crystal & space group & case & method & remark & result \\
\hline
TlCdInBr₆ & P312 & - & PET-OMAD-S (machine-learned potential) & - & Voigt–Reuss–Hill shear modulus 6.28 GPa; Young's modulus (Voigt–Reuss–Hill average) 16.82 GPa; stiffness matrix element C11 34.71 GPa; stiffness matrix element C12 19.27 GPa; stiffness matrix element C13 12.69 GPa; stiffness matrix element C33 16.02 GPa \\
TaRuAu & I4mm & (110) surface plane, film thickness 9.3 Å & PET-OMAD-S (machine-learned potential) & - & surface energy γ 1.94 J m-2 \\
SrScP & P4/nmm & S substituting for P, 1 in 8 & r²SCAN & - & a-axis length 4.172 Å; unit-cell edge length c 9.814 Å; avg. dopant–NN distance (4 neighbors) 2.672 Å; relative change in mean atomic volume -0.323 % \\
PdNiGe & P4/nmm & Au atom occupying a Ni lattice site, 1 of 8 replaced & r²SCAN & - & substitution energy E_sub 1.58 eV \\
CoPtCu₄ & P3̄m1 & (101̄0) surface plane, film thickness 9.0 Å & HSE & - & calculated band gap 0.00 eV \\
ordered MgAl₀.₅In₁.₅Te₄ & C2 & - & HSE & - & average distance d_avg from Al to the 4 nearest atoms 2.654 Å; average distance d_avg from In to the 4 nearest atoms 2.823 Å \\
NaYPO4F & C2/m & Hf substituting for Y, 1 in 4 & r2SCAN+D3(BJ) & doubtful: differences from other cells or methods may come from unequal k-meshes, smearings or other settings & largest atomic spin magnetic moment 0.502 Bohr magnetons \\
antiperovskite Ce₃AlC & - & Sn atom occupying an Al lattice site, 1 of 8 replaced & MS0 & - & near-Fermi-level density of states (DOS, window half-width ≈ 0.4 eV) 1.127 states/eV per atom; near-EF spin polarization 45.97 %; net spin magnetisation per cell 20.16 Bohr magnetons; largest atomic spin magnetic moment 0.702 Bohr magnetons \\
In₂Al₂BAs₅ & R3m & - & HISS & doubtful: the gap is so narrow that the bands may be inverted & electron effective mass 0.08 m0 \\
CdHg₅STe₅ & Cm & neutral Te-on-Hg antisite defect (site 5 of 5), 36-atom simulation cell, with respect to the elemental phases & r2SCAN+D3(BJ)-ATM & doubtful: it includes the strain energy of another functional's geometry & E_form 1.59 eV \\
gamma-TiAl & P4/mmm & Ba atom occupying a Ti lattice site, 1 of 16 replaced & GGA-PBEsol & - & near-Fermi-level density of states (DOS, window half-width ≈ 0.4 eV) 0.909 states/eV per atom \\
Gd₂Te₃ & Pnma & (001) surface plane, film thickness 11.6 Å & GGA-PBEsol & - & electron affinity (EA) 4.40 eV \\